orthorhombic Ru3W in Pmm2
functional: MACE-MPA-0 (machine-learned potential)
elastic Debye temperature θD: 443.5 K

tetragonal Ag2SrTe2 in I4/mmm
functional: PBEsol
elastic Debye temperature θD: 169.6 K